Relaxed structures from a DFT study of an O vacancy near the interface of HfSiO4 on Si(001)

They can include metastable forms and reference structures, such as a clean host or a free molecule. Learned potentials proposed many of the starting structures, and made any amorphous part.

A reaction's end (H6Hf19O87Si123), relaxed in r2SCAN:
235
Lattice="10.8885 0 0 0 10.8885 0 -1.2979 0.0441 32.6726" pbc="T T T"
O 9.238 1.438 0.132
O 1.195 3.944 0.06
O 3.582 6.824 0.063
Si 0.246 5.236 0.445
Si 4.82 5.783 0.422
Si 5.622 10.258 0.445
Si 8.099 2.514 0.62
Si 7.425 8.66 0.619
Si 10.343 0.358 0.683
Si 2.271 2.892 0.742
Si 2.544 7.935 0.719
Si 9.32 4.194 1.723
Si 6.475 1.253 1.757
Si 6.442 6.882 1.786
Si 3.834 9.54 1.848
Si 3.838 4.161 1.892
Si 9.182 9.58 1.875
Si 1.032 1.423 2.04
Si 1.095 6.737 2.052
Si 5.181 2.695 3.143
Si 7.878 5.497 3.081
Si 2.456 0.005 3.225
Si 10.548 8.181 3.216
Si 7.846 0.036 3.271
Si 10.568 2.857 3.283
Si 5.114 8.158 3.274
Si 2.496 5.437 3.375
Si 6.551 4.095 4.492
Si 3.795 1.394 4.57
Si 9.212 1.435 4.596
Si 9.179 6.826 4.56
Si 1.068 9.533 4.565
Si 6.488 9.542 4.612
Si 1.069 4.111 4.677
Si 3.81 6.836 4.69
Si 10.599 0.04 5.912
Si 7.864 2.777 5.949
Si 5.203 5.436 5.937
Si 5.133 0.031 5.954
Si 2.43 2.717 5.976
Si 10.563 5.496 5.955
Si 2.409 8.203 5.982
Si 7.848 8.177 5.958
Si 1.06 1.364 7.332
Si 6.503 1.399 7.297
Si 3.807 4.101 7.294
Si 9.225 4.122 7.33
Si 1.038 6.843 7.319
Si 6.514 6.808 7.341
Si 3.774 9.566 7.338
Si 9.233 9.561 7.275
Si 7.866 0.023 8.639
Si 2.427 5.471 8.637
Si 2.414 0.021 8.711
Si -0.302 2.745 8.682
Si 5.153 2.752 8.664
Si 7.874 5.464 8.714
Si -0.315 8.208 8.661
Si 5.135 8.182 8.687
Si 3.805 1.405 10.028
Si 9.197 1.377 10.027
Si 1.087 4.118 10.019
Si 3.756 6.818 10.043
Si 9.232 6.856 10.045
Si 1.04 9.53 10.049
Si 6.523 9.553 10.029
Si 6.491 4.098 10.059
Si 5.164 0.04 11.378
Si 7.83 2.713 11.416
Si 2.473 2.783 11.383
Si -0.274 5.491 11.369
Si 5.126 5.468 11.409
Si 2.389 8.165 11.419
Si 7.862 8.192 11.422
Si -0.338 10.894 11.375
Si 1.079 1.383 12.629
Si 9.225 4.126 12.669
Si 3.796 9.558 12.698
Si 6.468 1.364 12.836
Si 3.811 4.119 12.828
Si 1.043 6.806 12.825
Si 6.477 6.828 12.774
Si 9.211 9.556 12.799
Si -0.259 2.754 13.929
Si 2.42 0.044 13.997
Si 7.852 5.417 14.072
Si 5.111 8.235 14.118
Si 5.137 2.745 14.243
Si 2.441 5.469 14.2
Si -0.348 8.173 14.173
Si 7.829 10.875 14.195
Si 9.292 1.451 15.305
Si 1.028 4.032 15.415
Si 1.125 9.573 15.393
Si 3.651 1.371 15.505
Si 9.085 6.835 15.492
Si 6.586 4.078 15.582
Si 3.81 6.868 15.556
Si 6.467 9.502 15.618
Si -0.148 0.197 16.614
Si -0.494 5.292 16.628
Si 5.597 5.884 16.703
Si 8.336 2.97 16.811
Si 7.248 7.601 16.847
Si 2.675 8.519 16.831
Si 4.865 10.756 16.814
Si 2.003 2.441 16.877
O 9.353 4.191 17.267
O 0.893 1.266 17.391
O 3.816 9.608 17.517
H 9.961 10.337 17.628
O 0.38 6.069 17.755
O 5.387 0.75 18.1
O 8.18 2.053 18.123
H 5.244 5.546 18.104
O 1.971 8.243 18.29
O 2.4 2.957 18.357
O 7.416 7.747 18.473
H 9.467 6.46 19.318
Hf 0.477 7.173 19.344
O 3.196 0.572 19.589
Si 4.832 0.955 19.6
O -0.318 0.424 19.839
O 9.854 8.649 19.768
Hf 1.589 1.964 19.937
Hf 3.152 9.368 19.898
Hf 8.87 1.733 19.957
O 4.171 7.721 20.041
O 5.091 2.432 20.186
O 4.276 5.032 20.221
H -0.275 5.332 20.236
O 7.495 0.455 20.348
O -0.076 2.968 20.283
Hf 8.121 7.405 20.269
O 8.47 3.729 20.428
O 1.927 6.351 20.364
O 1.24 9.193 20.404
O 5.226 10.526 20.508
Si -0.25 9.848 20.551
Si 3.508 6.382 20.722
Si 9.931 4.203 20.877
Si 4.229 3.597 20.967
O 2.706 3.102 21.068
O 7.647 9.066 21.321
Si 6.628 10.407 21.488
O 6.973 6.298 21.615
O 1.407 0.891 21.883
O 9.325 1.674 22.125
O 9.366 7.199 22.111
O 3.192 9.734 22.063
O -0.644 9.906 22.119
O 3.686 6.582 22.301
O -0.859 4.591 22.448
O 4.906 3.872 22.455
O 5.763 9.253 22.639
Si 2.686 0.267 22.726
O 6.901 0.607 22.704
O 3.85 1.333 22.918
Si 8.022 1.701 23.148
Si 9.687 6.01 23.172
Hf 7.377 7.993 23.169
Hf -0.17 0.413 23.332
Hf 6.521 5.074 23.275
Hf 4.156 8.198 23.341
O 7.348 3.155 23.358
O 5.768 6.984 23.924
O 8.249 5.96 23.968
O 2.109 8.009 24.03
O 1.873 10.903 24.12
Hf 4.575 2.691 24.174
O 0.019 6.284 24.168
O 8.913 1.026 24.374
O 7.935 9.121 24.618
Si 1.345 6.845 24.877
O 5.688 1.339 25.016
O -0.213 10.057 24.981
O 5.612 4.407 25.134
O 2.414 5.657 25.181
O 3.995 9.233 25.173
O 3.013 3.118 25.308
Hf 1.766 9.449 25.744
Hf 8.872 10.333 25.799
Si 2.522 4.391 26.188
O 0.986 7.692 26.21
Si 5.918 1.129 26.579
Si 4.548 9.299 26.698
O 7.449 0.691 26.916
O 1.067 4.274 26.922
O -1.048 1.181 26.956
O 5.683 8.208 27.075
O 5.055 10.772 27.083
Hf 5.711 4.456 27.18
O 5.643 2.53 27.299
O 1.211 10.625 27.251
O 3.587 4.627 27.42
O 8.974 9.18 27.405
O 3.179 9.116 27.528
O 7.626 4.748 27.716
Si 0.211 0.781 27.832
O 1.133 2.026 28.398
O 5.184 6.165 28.621
Si 5.807 7.669 28.627
Hf 8.407 1.11 28.678
Hf 0.598 4.107 28.77
O 9.563 3.226 28.87
Si 8.474 8.903 28.908
Si 8.644 4.621 28.969
O -0.922 5.628 29.046
O 7.389 7.687 29.013
O 3.545 0.861 29.067
O -0.593 0.318 29.196
O 5.249 3.829 29.537
O 7.837 10.279 29.465
Si 2.315 1.711 29.578
O 1.618 5.731 29.624
O 4.909 8.578 29.595
Hf 3.681 5.062 29.683
Hf 3.35 9.792 29.668
O 7.17 2.09 29.778
O -1.081 8.524 29.819
O 2.41 3.326 29.886
O 1.619 8.784 29.928
O 7.721 4.571 30.313
Si 6.547 3.419 30.418
Hf 0.18 7.028 30.391
O 1.58 0.681 30.607
Hf 0.198 10.112 30.744
O 3.972 5.405 31.575
O 3.846 10.273 31.566
O -0.948 6.106 31.712
H 6.551 8.301 31.922
O 6.113 3.21 31.954
O -1.045 10.802 32.045
O 0.396 8.435 32.056
H 1.677 2.23 32.325

A reaction's end (H6Hf19O87Si123), relaxed in r2SCAN:
235
Lattice="10.8885 0 0 0 10.8885 0 -1.2979 0.0441 32.6726" pbc="T T T"
O 9.244 1.436 0.137
O 1.202 3.944 0.061
O 3.591 6.821 0.064
Si 0.249 5.232 0.449
Si 4.825 5.779 0.429
Si 5.626 10.253 0.44
Si 8.102 2.508 0.625
Si 7.432 8.659 0.617
Si 10.349 0.354 0.682
Si 2.279 2.893 0.742
Si 2.551 7.931 0.72
Si 9.323 4.192 1.723
Si 6.477 1.248 1.758
Si 6.449 6.883 1.786
Si 3.84 9.539 1.846
Si 3.842 4.16 1.898
Si 9.187 9.579 1.876
Si 1.039 1.422 2.038
Si 1.101 6.735 2.054
Si 5.187 2.696 3.144
Si 7.884 5.499 3.081
Si 2.463 0.006 3.222
Si 10.555 8.183 3.215
Si 7.852 0.036 3.271
Si 10.575 2.857 3.28
Si 5.122 8.161 3.273
Si 2.501 5.438 3.379
Si 6.557 4.099 4.491
Si 3.801 1.397 4.569
Si 9.218 1.437 4.593
Si 9.185 6.829 4.558
Si 1.075 9.537 4.562
Si 6.495 9.545 4.613
Si 1.073 4.113 4.678
Si 3.817 6.84 4.689
Si 10.606 0.045 5.909
Si 7.87 2.781 5.946
Si 5.21 5.442 5.934
Si 5.139 0.037 5.953
Si 2.437 2.722 5.975
Si 10.569 5.502 5.954
Si 2.417 8.209 5.979
Si 7.857 8.181 5.957
Si 1.065 1.37 7.33
Si 6.509 1.407 7.295
Si 3.813 4.109 7.291
Si 9.23 4.128 7.327
Si 6.521 6.814 7.339
Si 1.045 6.851 7.314
Si 3.781 9.574 7.335
Si 9.242 9.567 7.273
Si 7.874 0.031 8.633
Si 2.432 5.479 8.633
Si 2.422 0.03 8.709
Si -0.297 2.753 8.677
Si 5.162 2.764 8.66
Si 7.881 5.471 8.712
Si -0.301 8.22 8.66
Si 5.143 8.192 8.683
Si 3.811 1.419 10.022
Si 9.203 1.386 10.021
Si 1.091 4.127 10.014
Si 3.76 6.83 10.034
Si 9.244 6.865 10.035
Si 6.531 9.564 10.024
Si 6.498 4.108 10.06
Si 1.051 9.545 10.053
Si -0.329 0.025 11.375
Si 5.173 0.058 11.369
Si 7.838 2.718 11.413
Si 2.476 2.794 11.378
Si -0.268 5.501 11.364
Si 5.126 5.485 11.401
Si 2.407 8.181 11.42
Si 7.879 8.203 11.409
Si 1.085 1.402 12.636
Si 9.233 4.131 12.663
Si 3.814 9.583 12.698
Si 6.471 1.376 12.837
Si 3.808 4.136 12.819
Si 1.054 6.82 12.815
Si 6.487 6.845 12.752
Si 9.22 9.571 12.792
Si -0.245 2.781 13.943
Si 2.426 0.056 13.999
Si 7.837 5.414 14.045
Si 5.162 8.278 14.104
Si 5.129 2.763 14.234
Si 2.447 5.491 14.197
Si -0.332 8.189 14.159
Si 7.835 10.883 14.191
Si 9.296 1.457 15.292
Si 1.038 4.067 15.443
Si 9.075 6.842 15.428
Si 1.139 9.581 15.402
Si 3.646 1.397 15.503
Si 3.854 6.906 15.499
Si 6.572 4.089 15.578
Si 6.501 9.524 15.658
Si -0.148 0.206 16.608
Si -0.551 5.304 16.605
Si 5.605 5.922 16.686
Si 8.31 2.952 16.798
Si 2.744 8.539 16.798
Si 4.882 10.808 16.817
Si 1.997 2.456 16.895
Si 7.319 7.601 16.873
O 9.3 4.201 17.231
O 0.877 1.288 17.374
O 3.84 9.651 17.516
H 9.963 10.339 17.62
O 0.173 6.128 17.802
H 5.13 5.579 18.048
O 5.354 0.826 18.106
O 8.176 2.045 18.116
O 2.097 8.149 18.252
O 2.38 2.978 18.376
O 7.671 7.668 18.47
H 7.021 5.542 19.063
Hf 0.657 7.19 19.322
H 7.36 5.012 19.484
O 3.157 0.64 19.627
Si 4.787 0.999 19.607
O -0.339 0.395 19.845
O 9.938 8.454 19.828
Hf 3.228 9.426 19.932
Hf 8.854 1.731 19.97
Hf 1.501 2.11 19.992
O -0.146 3.235 20.1
O 4.169 7.723 20.08
O 5.096 2.441 20.241
O 7.526 0.37 20.302
O 4.355 5.036 20.257
Hf 8.193 7.205 20.339
O 1.281 9.214 20.304
O 1.969 6.238 20.359
O 8.33 3.613 20.499
Si -0.24 9.795 20.52
O 5.211 10.525 20.462
Si 9.71 4.5 20.632
Si 3.547 6.363 20.747
Si 4.245 3.611 21.02
O 2.699 3.176 21.096
O 7.603 8.938 21.238
Si 6.645 10.335 21.421
O 6.993 6.227 21.693
O 1.385 0.939 21.887
O 9.339 1.62 22.117
O 3.176 9.754 22.053
O -0.602 9.854 22.09
O -0.87 4.704 22.257
O 3.665 6.569 22.325
O 9.29 7.296 22.28
O 4.904 3.87 22.512
O 5.751 9.212 22.591
Si 2.667 0.291 22.715
O 6.925 0.525 22.655
O 3.839 1.345 22.912
Si 8.02 1.636 23.126
Si 9.688 5.992 23.18
Hf 7.365 7.971 23.175
Hf -0.182 0.375 23.316
O 7.32 3.069 23.384
Hf 6.56 5.016 23.357
Hf 4.167 8.177 23.355
O 5.76 6.96 23.946
O 8.281 5.856 24.029
O 2.109 7.988 24.025
O 1.859 10.891 24.103
Hf 4.582 2.66 24.204
O 0.056 6.2 24.154
O 8.905 0.969 24.36
O 7.886 9.104 24.64
Si 1.355 6.811 24.87
O 5.663 1.267 25.026
O -0.219 10.011 24.968
O 5.625 4.367 25.178
O 2.446 5.649 25.202
O 3.992 9.219 25.177
O 3.019 3.099 25.33
Hf 1.754 9.423 25.728
Hf 8.869 10.296 25.796
Si 2.532 4.378 26.202
O 0.974 7.667 26.194
Si 5.915 1.077 26.589
Si 4.539 9.259 26.706
O 7.453 0.66 26.915
O -1.048 1.164 26.947
O 1.071 4.267 26.927
O 5.666 8.155 27.075
O 5.069 10.717 27.118
Hf 5.713 4.409 27.223
O 1.22 10.622 27.224
O 5.638 2.48 27.305
O 3.589 4.602 27.444
O 8.982 9.149 27.407
O 3.167 9.081 27.531
O 7.63 4.714 27.736
Si 0.217 0.768 27.817
O 1.135 2.011 28.396
Si 5.807 7.641 28.633
Hf 8.414 1.089 28.672
O 5.19 6.136 28.651
Hf 0.604 4.091 28.774
O 9.575 3.204 28.881
Si 8.477 8.881 28.909
Si 8.653 4.596 28.985
O 7.389 7.667 29.014
O 3.538 0.841 29.066
O -0.917 5.608 29.057
O -0.584 0.293 29.181
O 5.256 3.8 29.538
O 7.846 10.261 29.464
Si 2.311 1.693 29.581
O 1.626 5.715 29.634
O 4.911 8.559 29.597
Hf 3.681 5.04 29.698
Hf 3.353 9.771 29.662
O 7.181 2.068 29.781
O -1.08 8.505 29.824
O 2.411 3.306 29.893
O 1.62 8.772 29.928
O 7.729 4.546 30.328
Si 6.554 3.394 30.423
Hf 0.185 7.016 30.395
O 1.574 0.674 30.615
Hf 0.198 10.101 30.742
O 3.979 5.386 31.587
O 3.849 10.263 31.561
O -0.949 6.104 31.717
H 6.56 8.3 31.921
O 6.111 3.191 31.956
O -1.046 10.796 32.041
O 0.401 8.428 32.059
H 1.688 2.233 32.327

A reaction's end (H6Hf19O87Si123), relaxed in r2SCAN:
235
Lattice="10.8885 0 0 0 10.8885 0 -1.2979 0.0441 32.6726" pbc="T T T"
O 9.255 1.442 0.134
O 1.213 3.946 0.059
O 3.601 6.825 0.06
Si 0.257 5.232 0.446
Si 4.833 5.779 0.42
Si 5.631 10.255 0.43
Si 8.111 2.511 0.623
Si 7.441 8.665 0.611
Si 10.357 0.358 0.684
Si 2.29 2.893 0.737
Si 2.556 7.932 0.713
Si 9.334 4.195 1.722
Si 6.486 1.25 1.753
Si 6.459 6.885 1.778
Si 3.847 9.542 1.839
Si 3.853 4.163 1.893
Si 9.195 9.583 1.875
Si 1.05 1.426 2.036
Si 1.109 6.737 2.05
Si 5.201 2.701 3.141
Si 7.897 5.507 3.078
Si 2.477 0.012 3.22
Si 10.568 8.188 3.213
Si 7.862 0.041 3.27
Si 10.588 2.862 3.279
Si 5.133 8.166 3.266
Si 2.514 5.443 3.375
Si 6.572 4.105 4.489
Si 3.815 1.403 4.568
Si 9.231 1.443 4.591
Si 9.199 6.836 4.558
Si 1.089 9.543 4.56
Si 6.506 9.55 4.61
Si 1.087 4.119 4.676
Si 3.83 6.846 4.685
Si 10.622 0.053 5.908
Si 7.888 2.79 5.945
Si 5.226 5.45 5.933
Si 5.155 0.044 5.952
Si 2.452 2.73 5.975
Si 10.586 5.508 5.953
Si 2.433 8.217 5.977
Si 7.871 8.189 5.957
Si 1.081 1.377 7.33
Si 6.527 1.416 7.294
Si 3.83 4.118 7.292
Si 9.248 4.136 7.328
Si 6.537 6.822 7.34
Si 1.063 6.859 7.313
Si 3.797 9.582 7.335
Si 9.258 9.576 7.273
Si 7.893 0.043 8.635
Si 2.455 5.494 8.635
Si 2.44 0.04 8.709
Si -0.276 2.763 8.68
Si 5.181 2.773 8.661
Si 7.9 5.482 8.713
Si -0.286 8.226 8.658
Si 5.161 8.202 8.685
Si 3.832 1.427 10.024
Si 9.222 1.398 10.026
Si 1.114 4.142 10.012
Si 3.783 6.843 10.045
Si 9.26 6.877 10.041
Si 1.07 9.549 10.048
Si 6.551 9.575 10.026
Si 6.517 4.12 10.061
Si -0.307 0.027 11.368
Si 5.194 0.065 11.375
Si 7.855 2.735 11.418
Si 2.507 2.815 11.374
Si -0.246 5.514 11.364
Si 5.159 5.501 11.412
Si 2.424 8.194 11.428
Si 7.895 8.218 11.418
Si 1.113 1.412 12.608
Si 9.252 4.152 12.665
Si 3.835 9.592 12.709
Si 6.49 1.388 12.841
Si 3.842 4.152 12.826
Si 1.072 6.829 12.822
Si 6.513 6.863 12.777
Si 9.242 9.584 12.798
Si -0.226 2.775 13.91
Si 2.458 0.099 13.988
Si 7.886 5.448 14.072
Si 5.166 8.279 14.134
Si 5.165 2.782 14.248
Si 2.471 5.498 14.2
Si -0.318 8.196 14.169
Si 7.858 10.9 14.197
Si 9.322 1.484 15.29
Si 1.054 4.046 15.398
Si 1.163 9.614 15.359
Si 3.669 1.43 15.521
Si 3.852 6.901 15.545
Si 9.117 6.861 15.497
Si 6.622 4.112 15.586
Si 6.523 9.543 15.662
Si -0.129 0.212 16.589
Si -0.443 5.318 16.615
Si 5.62 5.909 16.712
Si 8.384 3.007 16.806
Si 2.753 8.6 16.777
Si 4.913 10.837 16.82
Si 1.99 2.475 16.909
Si 7.29 7.605 16.885
O 9.392 4.233 17.287
O 0.889 1.284 17.371
O 3.884 9.668 17.499
H 9.987 10.345 17.61
O 0.514 6.102 17.666
O 5.343 0.858 18.125
O 8.216 2.063 18.101
H 5.249 5.562 18.107
O 2.025 8.356 18.228
O 2.296 3.012 18.406
O 7.491 7.651 18.513
H 9.66 6.619 19.089
Hf 0.564 7.311 19.205
O 3.104 0.663 19.612
Si 4.734 1.019 19.61
O 9.892 8.678 19.808
O -0.281 0.452 19.878
Hf 8.792 1.587 19.932
Hf 3.189 9.442 19.915
Hf 1.451 2.08 20.003
O 4.046 7.708 20.066
O 7.483 0.244 20.244
O 5.017 2.464 20.243
O -0.265 3.132 20.225
O 4.181 5.045 20.243
H 9.466 5.386 20.192
O 1.783 6.304 20.324
Hf 8.29 7.289 20.278
O 1.279 9.225 20.381
O 5.149 10.538 20.464
O 8.119 3.361 20.642
Si -0.205 9.867 20.588
Si 3.366 6.37 20.727
Si 9.504 4.112 20.929
Si 4.152 3.626 21.02
O 2.618 3.158 21.134
O 7.593 8.921 21.269
Si 6.584 10.291 21.422
O 7.06 6.169 21.627
O 1.362 0.931 21.929
O 9.312 1.581 22.132
O 3.159 9.762 22.081
O -0.609 9.875 22.146
O 9.373 7.209 22.201
O 3.505 6.576 22.304
O 9.874 4.552 22.445
O 4.856 3.899 22.492
O 6.878 0.53 22.602
O 5.715 9.192 22.566
Si 2.652 0.293 22.752
O 3.822 1.354 22.923
Si 7.974 1.614 23.121
Hf 7.34 7.928 23.135
Si 9.653 5.972 23.22
Hf 6.535 5.012 23.275
Hf 4.098 8.165 23.317
Hf -0.197 0.393 23.371
O 7.272 3.049 23.395
O 5.705 6.917 23.84
O 8.223 5.942 24.032
O 2.054 7.992 24.039
O 1.851 10.896 24.148
Hf 4.599 2.668 24.196
O 0.035 6.155 24.173
O 8.844 0.947 24.368
O 7.879 9.066 24.594
Si 1.327 6.8 24.884
O 5.666 1.254 25.008
O -0.244 10.012 24.999
O 5.623 4.375 25.16
O 2.437 5.652 25.201
O 3.981 9.175 25.158
O 3.026 3.1 25.316
Hf 1.734 9.405 25.75
Hf 8.824 10.26 25.789
Si 2.531 4.372 26.192
O 0.94 7.646 26.21
Si 5.897 1.065 26.574
Si 4.526 9.24 26.686
O 7.426 0.626 26.916
O 9.817 1.137 26.941
O 1.069 4.254 26.913
O 5.665 8.152 27.068
O 5.033 10.71 27.085
Hf 5.709 4.406 27.196
O 5.632 2.473 27.286
O 1.194 10.587 27.26
O 3.586 4.594 27.434
O 8.951 9.12 27.401
O 3.154 9.061 27.512
O 7.624 4.711 27.719
Si 0.191 0.751 27.82
O 1.117 1.997 28.382
O 5.179 6.128 28.636
Si 5.795 7.632 28.627
Hf 8.391 1.076 28.667
Hf 0.595 4.082 28.76
O 9.564 3.198 28.863
Si 8.46 8.865 28.91
O 3.53 0.833 29.045
Si 8.645 4.592 28.968
O -0.923 5.602 29.044
O 7.374 7.652 29.022
O -0.611 0.296 29.19
O 5.248 3.79 29.535
O 7.829 10.246 29.461
Si 2.301 1.681 29.56
O 1.618 5.703 29.623
O 4.895 8.552 29.584
Hf 3.677 5.029 29.686
Hf 3.34 9.768 29.657
O 7.171 2.061 29.781
O -1.09 8.498 29.818
O 2.4 3.294 29.874
O 1.611 8.759 29.92
O 7.723 4.543 30.312
Si 6.548 3.391 30.419
Hf 0.182 7.007 30.384
O 1.572 0.655 30.595
Hf 0.187 10.09 30.736
O 3.975 5.382 31.576
O 3.849 10.261 31.551
O -0.948 6.098 31.71
H 6.572 8.307 31.915
O 6.117 3.196 31.956
O -1.038 10.792 32.045
O 0.401 8.421 32.052
H 1.696 2.232 32.319

A reaction's end (H6Hf19O87Si123), relaxed in HSE06:
235
Lattice="10.8885 0 0 0 10.8885 0 -1.2979 0.0441 32.6726" pbc="T T T"
O 1.192 3.941 0.102
O 3.594 6.819 0.098
O 9.249 1.431 0.166
Si 4.823 5.774 0.448
Si 0.245 5.231 0.475
Si 5.622 10.251 0.465
Si 8.106 2.502 0.639
Si 10.349 0.348 0.709
Si 2.549 7.928 0.737
Si 7.425 8.662 0.65
Si 2.272 2.892 0.771
Si 9.322 4.189 1.742
Si 6.479 1.246 1.773
Si 6.446 6.878 1.807
Si 3.84 4.159 1.918
Si 3.839 9.533 1.868
Si 9.182 9.579 1.904
Si 1.037 1.418 2.062
Si 1.099 6.736 2.073
Si 7.884 5.496 3.096
Si 5.188 2.692 3.157
Si 10.553 8.181 3.234
Si 2.465 10.891 3.241
Si 7.848 0.037 3.29
Si 10.572 2.855 3.298
Si 5.12 8.156 3.289
Si 2.501 5.438 3.395
Si 6.558 4.095 4.502
Si 3.803 1.394 4.581
Si 9.217 1.436 4.608
Si 9.185 6.825 4.572
Si 1.075 9.533 4.576
Si 6.493 9.541 4.625
Si 1.073 4.111 4.69
Si 3.816 6.837 4.704
Si 10.607 0.043 5.917
Si 5.212 5.438 5.942
Si 5.139 0.034 5.962
Si 2.438 2.719 5.982
Si 7.87 2.78 5.957
Si 10.569 5.499 5.963
Si 2.417 8.207 5.989
Si 7.857 8.178 5.965
Si 1.066 1.367 7.333
Si 6.51 1.404 7.3
Si 3.815 4.106 7.295
Si 9.231 4.125 7.333
Si 1.046 6.848 7.32
Si 6.523 6.81 7.344
Si 3.781 9.572 7.341
Si 9.244 9.564 7.276
Si 7.877 0.028 8.633
Si 2.435 5.476 8.632
Si 2.422 0.028 8.711
Si -0.294 2.75 8.677
Si 5.163 2.761 8.661
Si 7.883 5.469 8.714
Si -0.3 8.218 8.661
Si 5.145 8.189 8.682
Si 3.812 1.416 10.019
Si 9.206 1.383 10.018
Si 1.095 4.123 10.009
Si 3.762 6.828 10.031
Si 9.247 6.862 10.033
Si 6.534 9.56 10.02
Si 6.5 4.105 10.058
Si 1.052 9.542 10.051
Si -0.327 0.022 11.369
Si 5.176 0.055 11.359
Si 7.84 2.714 11.406
Si 2.479 2.793 11.372
Si -0.263 5.497 11.354
Si 5.129 5.483 11.395
Si 2.411 8.178 11.413
Si 7.881 8.2 11.402
Si 1.089 1.4 12.626
Si 9.238 4.129 12.649
Si 6.491 6.842 12.742
Si 3.82 9.579 12.686
Si 6.472 1.372 12.825
Si 3.813 4.134 12.81
Si 1.059 6.814 12.802
Si 9.221 9.567 12.781
Si -0.243 2.78 13.928
Si 2.436 0.057 13.981
Si 7.843 5.411 14.028
Si -0.327 8.183 14.138
Si 5.168 8.274 14.091
Si 5.135 2.762 14.219
Si 2.453 5.489 14.185
Si 7.832 10.876 14.176
Si 9.293 1.452 15.268
Si 1.041 4.066 15.425
Si 9.081 6.84 15.408
Si 1.147 9.573 15.369
Si 3.653 1.398 15.487
Si 3.863 6.904 15.484
Si 6.584 4.085 15.556
Si 6.501 9.518 15.646
Si -0.144 0.196 16.565
Si -0.548 5.301 16.585
Si 5.621 5.919 16.661
Si 8.316 2.945 16.779
Si 2.749 8.542 16.777
Si 4.882 10.807 16.806
Si 1.993 2.448 16.87
Si 7.33 7.598 16.855
O 9.304 4.195 17.195
O 0.882 1.275 17.315
O 3.834 9.655 17.496
H 9.979 10.333 17.588
O 0.163 6.121 17.79
H 5.154 5.568 18.024
O 5.349 0.819 18.099
O 8.188 2.052 18.103
O 2.092 8.148 18.221
O 2.356 2.962 18.356
O 7.684 7.661 18.45
H 7.03 5.551 19.063
Hf 0.667 7.191 19.296
H 7.373 5.027 19.491
O 3.165 0.65 19.627
Si 4.793 1.005 19.601
O -0.345 0.393 19.83
O 9.95 8.451 19.817
Hf 3.235 9.438 19.932
Hf 8.854 1.734 19.96
Hf 1.513 2.127 19.997
O -0.143 3.235 20.104
O 4.163 7.731 20.055
O 5.097 2.45 20.228
O 7.518 0.383 20.302
O 4.364 5.048 20.257
O 1.977 6.243 20.337
Hf 8.203 7.213 20.326
O 1.289 9.219 20.279
O 8.339 3.617 20.487
Si -0.231 9.796 20.503
O 5.212 10.534 20.461
Si 9.715 4.503 20.626
Si 3.549 6.376 20.732
Si 4.257 3.622 21.014
O 2.713 3.192 21.09
O 7.6 8.943 21.227
Si 6.648 10.341 21.418
O 7.013 6.234 21.691
O 1.388 0.949 21.882
O 3.178 9.766 22.049
O 9.337 1.615 22.113
O -0.583 9.856 22.071
O -0.868 4.711 22.248
O 3.665 6.601 22.304
O 9.294 7.302 22.268
O 4.915 3.874 22.506
O 5.756 9.216 22.586
Si 2.664 0.299 22.712
O 6.932 0.522 22.656
O 3.827 1.357 22.924
Si 8.024 1.635 23.123
Si 9.694 6 23.166
Hf 7.372 7.974 23.163
Hf -0.184 0.373 23.305
O 7.33 3.068 23.378
Hf 6.577 5.016 23.351
Hf 4.175 8.184 23.361
O 5.768 6.96 23.928
O 8.292 5.866 24.02
O 2.122 7.986 24.036
O 0.065 6.207 24.134
O 1.849 10.89 24.091
Hf 4.577 2.674 24.206
O 8.91 0.969 24.354
O 7.902 9.094 24.636
Si 1.351 6.816 24.871
O 5.655 1.284 25.032
O -0.224 10.021 24.96
O 5.636 4.37 25.174
O 2.433 5.654 25.22
O 3.983 9.222 25.19
O 3.021 3.116 25.334
Hf 1.744 9.43 25.723
Hf 8.866 10.293 25.795
Si 2.53 4.383 26.214
O 0.958 7.676 26.182
Si 5.911 1.085 26.589
Si 4.521 9.274 26.72
O 7.445 0.652 26.914
O 1.079 4.26 26.944
O -1.061 1.161 26.964
O 5.642 8.168 27.09
O 5.056 10.733 27.116
Hf 5.715 4.416 27.224
O 1.207 10.638 27.208
O 5.652 2.488 27.307
O 3.595 4.606 27.45
O 8.977 9.158 27.416
O 3.152 9.102 27.543
O 7.629 4.719 27.745
Si 0.207 0.766 27.826
O 1.121 2.006 28.415
Si 5.791 7.646 28.642
Hf 8.408 1.085 28.674
O 5.182 6.139 28.657
Hf 0.597 4.088 28.785
O 9.568 3.203 28.883
Si 8.471 8.883 28.914
Si 8.648 4.59 28.991
O 7.374 7.681 29.014
O 3.52 0.836 29.093
O -0.921 5.597 29.075
O -0.589 0.287 29.188
O 7.847 10.261 29.473
Si 2.293 1.688 29.599
O 5.258 3.807 29.554
O 4.894 8.553 29.609
Hf 3.678 5.033 29.715
O 1.616 5.708 29.651
Hf 3.344 9.771 29.691
O 7.181 2.07 29.782
O -1.091 8.497 29.834
O 2.401 3.301 29.898
O 1.606 8.782 29.943
O 7.729 4.54 30.334
Si 6.557 3.389 30.432
Hf 0.172 7.008 30.413
O 1.557 0.674 30.634
Hf 0.181 10.097 30.758
O 3.963 5.381 31.604
O 3.843 10.259 31.589
O -0.947 6.096 31.742
O 6.125 3.181 31.966
H 6.555 8.305 31.956
O 0.406 8.418 32.07
O -1.047 10.78 32.074
H 1.672 2.238 32.345
